Calculated properties

Calculations on Fe₂GeO₄ (space group Fd3̄m, No. 227) with r2SCAN meta-GGA yield a cohesive energy of 5.06 eV per atom.

With r2SCAN meta-GGA, we obtain for Ba₆Al₄(B₆O₁₃)(B₆O₁₄)(BO₃)₂ (space group P1̄, No. 2) a cohesive energy of 6.56 eV per atom.

With r2SCAN meta-GGA, we obtain for α-MnAs (space group P6₃/mmc, No. 194) a cohesive energy of 3.49 eV per atom.

Calculations on Nb₄AlC₃ MAX phase with r2SCAN meta-GGA yield a cohesive energy of 7.16 eV per atom.

As measured, CrF3 (R-3c) has a cohesive energy of 4.35 eV per atom (heats of formation). Calculations on CrF₃ (space group R3̄c, No. 167) with r2SCAN+rVV10 yield a cohesive energy of 4.73 eV per atom.

Calculations on KV₂O₄(IO₃)₃ (space group Ima2, No. 46) with r2SCAN meta-GGA yield a cohesive energy of 3.94 eV per atom.

When W (Im-3m) is measured, the cohesive energy is 203 kcal/mol (heat of sublimation). With r2SCAN+rVV10, we obtain for W a cohesive energy of 8.40 eV per atom.

When La2S3 (phase not stated) is measured, the cohesive energy is 6.04 eV per atom (heats of formation). Calculations on La2S3 (space group Pnma) with r2SCAN meta-GGA yield a cohesive energy of 5.85 eV per atom.